First-principles data

DFT-r2SCAN run on orthorhombic Y2MnNiAl4 intermetallic (space group Amm2) finished: unscreened plasma frequency = 2.64 eV, root mean square (RMS) electron velocity on the Fermi surface = 3.98 ×10⁵ m/s, ρ·λ = 31.2 ×10⁻¹⁶ Ω m², minimum plasma frequency = 1.62 eV, largest principal value of ωp = 3.03 eV, resistivity × MFP along the best axis = 24.3 ×10⁻¹⁶ Ω m²
DFT-HSE06 run on triclinic Ce6S17Si4 (space group P-1) finished: calculated Eg^dir = 3.61 eV [experimental value: band gap = 2.56 eV (triclinic)]
r²SCAN+rVV10 run on tetragonal gold indium telluride Au2InTe4 (space group I4_1/amd) finished: Au 5d projected DOS at the Fermi level (states/eV per Au atom) = 0.21, In 5s projected DOS at the Fermi level (states/eV per In atom) = 0.096, In 5p projected DOS at the Fermi level (states/eV per In atom) = 0.083, Te 5s projected DOS at the Fermi level (states/eV per Te atom) = 0.028, Te 5p projected DOS at the Fermi level (states/eV per Te atom) = 0.40
r²SCAN+U run on tetragonal barium copper plutonium oxide Ba2CuPuO6 (space group I4/m) finished: magnetic moment per atom = 0.00 Bohr magnetons per atom